Calculated properties

PET-MAD-S 1.6 (machine-learned potential) predicts that CSi4Sn3 in Pmm2 has a GH of 34.48 GPa, an isotropic Young's modulus in the Voigt–Reuss–Hill (VRH) scheme of 88.94 GPa, an isotropic Poisson ratio (VRH) of 0.290, a longitudinal wave velocity of the polycrystalline aggregate of 5.069 km/s, a polycrystalline transverse sound velocity of 2.757 km/s and a Debye temperature ΘD from the average sound velocity of 326.9 K.

EAM (force field) predicts that Co2Pd5Ni5 in C2/m has a GH of 51.16 GPa, an isotropic Young's modulus in the Voigt–Reuss–Hill (VRH) scheme of 138.6 GPa, an isotropic Poisson ratio (VRH) of 0.355, a longitudinal wave velocity of the polycrystalline aggregate of 4.724 km/s, a polycrystalline transverse sound velocity of 2.242 km/s and a Debye temperature ΘD from the average sound velocity of 320.8 K.